DFT results

Within RPBE ΔSCF on r2SCAN+rVV10 geometries, a surface Ti atom (bonded to 5 N, and to O of the adsorbate; 0.1 Å above the adsorbate-free surface's top heavy atom; one of 2 alike) beside intact adsorbed O3 on bare TiN(100) (coverage 0.86 per nm²) (remark: its lab check passed, but had no case like this; its calibration, in a metal, may not carry over; at best metastable, as a reacted form is lower) is found to have a Ti 2p3/2 core-level binding energy (CLBE, Fermi-level reference, aligned to one measured peak) of 455.16 eV. A surface Ti atom (bonded to 8 Si, and to Cl of the adsorbate; 0.1 Å above the adsorbate-free surface's top heavy atom; one of 2 alike) beside reacted Cl2 (split into 2 × Cl (on Ti)) on bare C54-TiSi2(001) (coverage 0.64 per nm²) was studied in PBEsol ΔSCF on r2SCAN+rVV10 geometries (remark: its lab check passed, but had no case like this; the thin slab distorts; the surface is metastable, as it has a lower form; its calibration, in a metal, may not carry over; other products may be lower), where its Ti 2p3/2 core-level binding energy (CLBE, Fermi-level reference, aligned to one measured peak) equals 454.23 eV. A surface Ti atom (bonded to 5 O, and to F of the adsorbate; 0.7 Å below the adsorbate-free surface's top heavy atom; one of 2 alike) beside reacted MoF6 (split into F5Mo (on O and Ti) and F (on Ti)) on bare anatase TiO2(101) (coverage 0.86 per nm²) was studied in HSE06 ΔSCF on r2SCAN+rVV10 geometries (remark: its lab check passed, but had no case like this; its calibration, in a metal, may not carry over; other products may be lower; less sure for a transition metal in a compound), where its binding energy Eb of the titanium 2p3/2 level with respect to the vacuum level of the surface without adsorbates (calibrated to one measured line) equals 463.63 eV. Within r2SCAN ΔSCF on r2SCAN+rVV10 geometries, a Ti atom (in C12H33N4Ti; bonded to 4 N, and to O of the surface) of reacted Ti(NEtMe)4 (turned into C12H33N4Ti (with H from the slab, on O)) on (101)-oriented α-cristobalite SiO2 with a single-silanol surface concentration of 4.9 × 10¹⁴ cm⁻² (areal coverage of 0.61 per square nanometer) (remark: its lab check passed, but had no case like this; its calibration, in a metal, may not carry over; other products may be lower; less sure for a transition metal in a compound) is found to have a binding energy Eb of the titanium 2p3/2 level with respect to the vacuum level of the surface without adsorbates (calibrated to one measured line) of 461.43 eV. A Ti atom (in Cl3Ti; bonded to 3 Cl, and to 3 Rh of the surface) of the adsorbed product of the step TiCl4 → TiCl3* + Cl* on bare Rh(111) (coverage 1.01 per nm²) was studied in RPBE ΔSCF on r2SCAN+rVV10 geometries (remark: its lab check passed, but had no case like this; its calibration, in a metal, may not carry over; the product may have lower forms; less sure for a transition metal in a compound), where its Ti 2p3/2 core-level binding energy (CLBE, Fermi-level reference, aligned to one measured peak) equals 454.99 eV. Within r2SCAN ΔSCF, a Ti atom (bonded to 5 N at 2.00 to 2.15 Å and 1 C at 2.15 Å; bonded to the added C; in the electrode's outer plane) at C on O's site (in the electrode's outer plane) in a stack of amorphous HfO2 between TiN(001) electrodes with 5.2 more O per nm² (remark: atoms' shifts narrowly missed their lab check; one small model of the interface; the stack has a lower, rebuilt form; includes a wider rearrangement of the stack; atoms move off their sites) is found to have a Ti 2p3/2 core-electron binding energy (CEBE) from the Fermi level, with one-line calibration to experiment of 455.49 eV and a Ti 2p binding energy shift with respect to the average peak position within the electrode without the defect of 0.43 eV. A Ti atom (bonded to 1 C at 2.13 Å, 1 O at 2.41 Å and 4 Al at 2.76 to 3.10 Å; bonded to the added O; in the electrode's outer plane) at interstitial O (2.1 Å into the monoclinic HfO2(001) from the electrode's outer plane) in a stack of monoclinic HfO2(001) between Ti3AlC(001) electrodes was studied in r2SCAN ΔSCF (remark: atoms' shifts narrowly missed their lab check; one small model of the interface; includes a wider rearrangement of the stack; the stack's own moments are left out), where its Ti 2p3/2 core-electron binding energy (CEBE) from the Fermi level, with one-line calibration to experiment equals 454.39 eV and its Ti 2p binding energy shift with respect to the average peak position within the electrode without the defect equals 0.22 eV. Within PBEsol ΔSCF on r2SCAN geometries, a Ti atom (bonded to 5 N at 2.05 to 2.16 Å and 1 O at 2.24 Å; bonded to the added O; 2.3 Å into the electrode from the electrode's outer plane that the polarization points towards) at O on N's site (1.1 Å into the electrode from the electrode's outer plane that the polarization points towards) in a stack of orthorhombic Hf0.5Zr0.5O2 between TiN(111) electrodes with 5.6 more O per nm² (remark: atoms' shifts narrowly missed their lab check; one small model of the interface; the oxide has a head-to-head domain wall) is found to have a Ti 2p3/2 core-electron binding energy (CEBE) from the Fermi level, with one-line calibration to experiment of 455.68 eV, a Ti 2p binding energy shift with respect to the average peak position within the electrode without the defect of 0.09 eV, an initial-state component of the Ti 2p binding-energy shift, referenced to the average peak position inside the electrode in the defect-free structure of 0.11 eV and a screening term of ΔBE(Ti 2p) vs. avg. BE inside the electrode without the defect of -0.02 eV. Within PBEsol ΔSCF on r2SCAN geometries, a Ti atom (bonded to 1 O at 1.93 Å and 5 N at 2.06 to 2.24 Å; in the electrode's outer plane) in a stack of TiN(001)/m-ZrO2(010)/TiN(001) (+5.5 O/nm²) (remark: atoms' shifts narrowly missed their lab check; one small model of the interface) is found to have a Ti 2p3/2 core-electron binding energy (CEBE) from the Fermi level, with one-line calibration to experiment of 456.25 eV, a Ti 2p core-level shift (CLS) with respect to the mean line inside the electrode of 0.76 eV, a Ti 2p XPS shift (initial-state part, referenced to the average peak position inside the electrode) of 0.67 eV and a final-state component of the Ti 2p CLS (vs. mean line in the electrode interior) of 0.09 eV.